Calculated properties

Cu(acac)2 adsorbed on Al-terminated θ-CuAl2(001) precovered with 16.4 H per nm², 1.83 nm² cell, acac: acetylacetonate by RPBE//rev-vdW-DF2 (remark: the same calculation in rev-vdW-DF2 missed its lab check on clean surfaces; the surface itself rearranges; the layer rearranges into a higher form than its reference, and a lower one may exist; may include a further rebuilding of the surface) -> adsorption energy ΔE_ads (exothermic negative) -1.09 eV
anatase polymorph of TiO2 with substitution of 1 Ti by Dy and 1 O by F in every 16 formula units, most stable of the arrangements considered, mechanically free, symmetry Pm by r2SCAN+rVV10 (remark: not checked against measurements) -> mean bond distance around Ti 1.942 angstrom, Ti-site ECoN 5.8, mean bond distance around Dy 2.194 angstrom, Dy-site ECoN 5.8
interstitial silver impurity in amorphous hydrogenated silicon-rich nitride (SiN:H, 13% H), net charge +2, Fermi energy at midgap, cell average over ground-state sites by PBEsol on r2SCAN geometries (remark: not checked against measurements; the glass is a bond-switching model; an electronic state is unsure; charge or spin leaves the guest in some cells) -> E_sol (ref. bulk Ag) 3.47 eV, solution energy referenced to the isolated Ag atom 0.38 eV
WC (tungsten carbide) [P-6m2], yttrium diffusion by exchange with a vacancy, W-site substitutional–vacancy pair, vacancy also on the W site by DFT (r2SCAN) (remark: not checked against measurements; activation energies built on it missed their lab check) -> migration barrier within the (001) plane 4.27 eV, upper bound on the barrier to 3D long-range migration, Em 4.49 eV, E_saddle,max (solute hops) − E_min (solute–vacancy pair) 1.23 eV
HfSiO4 (hafnium silicate) [I4_1/amd], nickel substitutional on hafnium (Ni_Hf), charge -1, spin 3/2, about Cs symmetry, nucleus: O with 1 Si at 1.62 Å, 1 Ni at 1.99 Å and 1 Hf at 2.20 Å, 1.99 Å from the atom with the most spin by r2SCAN on HSE06 geometries -> ¹⁷O quadrupole coupling constant 3.65 MHz, atomic spin population (Voronoi partitioning) 0.079 electrons
amorphous Si4O5N2, reaction Si-O + H2 → Si-H + H-O of one molecule with one Si-O bond, at one 1.65 Å bond picked for a low transition state and for a low product, with the attacked Si bonded to 2 O and 2 N, and the leaving O to 2 Si at an angle of 91° to the bond by r2SCAN on r2SCAN+rVV10 geometries (remark: the same calculation in r2SCAN+rVV10 missed its lab check on reaction energies; a learned potential made the glass) -> reaction energy relative to the gas-phase molecule and the pristine glass (negative = exothermic) -0.08 eV
otherwise clean AlN(10-10), reaction NH3(g) + C2H5* → NH2* + C2H6(g) (exchange with a surface group; the molecule's H atom bonds to the surface group's C atom, and the rest of the molecule stays on the surface) at a surface Al atom, one N neighbour carrying H, 1.23 nm² slab cell by transition-state theory on rev-vdW-DF2//r2SCAN+rVV10 (remark: not checked against measurements) -> log10(r/s⁻¹) per free site from the gas at 1 Torr and 1100 °C 4.1, log10(r/s⁻¹) per free site from the gas at 1 Torr and 1350 °C 4.0, log10(r/s⁻¹) per free site from the gas at 1 Torr and 1600 °C 3.9, log10 k for the surface reaction of the adsorbed reactant (k in s⁻¹, 1100 °C) 8.0, log10 k for the surface reaction of the adsorbed reactant (k in s⁻¹, 1350 °C) 8.8, log10 k for the surface reaction of the adsorbed reactant (k in s⁻¹, 1600 °C) 9.4
amorphous phase of In-Ga-Zn-O with 3:1:1 cation stoichiometry, Ga atom (neighbours O at 1.84, 1.90 and 1.91 Å; nearest metal In at 3.03 Å; 1.87 Å from the defect) with the most spin in its sphere at an O vacancy with one H 2.2 Å away (charge 0; as H on metal; the missing O was bonded to 2 In and 1 Ga; the metals nearest to the vacant site are In at 1.7 Å, Ga at 1.9 Å, In at 2.9 Å, Zn at 3.2 Å and In at 3.4 Å) by LAK on r2SCAN geometries (remark: a learned potential made the glass; it may ionize in a larger cell; this form is never the stable one in HSE06) -> spin-up minus spin-down s-electron count in the atomic PAW sphere 0.062 electrons, p-orbital spin population in the atom's PAW sphere 0.067 electrons, l = 2 spin population in the atom's PAW augmentation sphere 0.008 electrons